Crystal; Symmetry; System; Functional; Specific surface energy [J/m²]
Cu2S; P43212; (104) surface; r2SCAN; 0.48
tetragonal Zr4Cu3 (101); I4/mmm, No. 139; -; r2SCAN; 1.95
tetragonal Rb3Nb(O2)4 (112); I-42m, No. 121; -; r2SCAN; 0.37
hexagonal ZrRuSi (21-31); P-62m, No. 189; -; r2SCAN; 2.36
tetragonal LuScSi (001); I4/mmm, No. 139; -; r2SCAN; 1.10
rhombohedral Sm2Co15Ga2 (21-31); R-3m, No. 166; -; r2SCAN; 2.02
monoclinic La2Mn2Si2N (001); C2/m, No. 12; -; r2SCAN; 0.94
BaW2O6; C2/m; (112) surface; r2SCAN; 0.74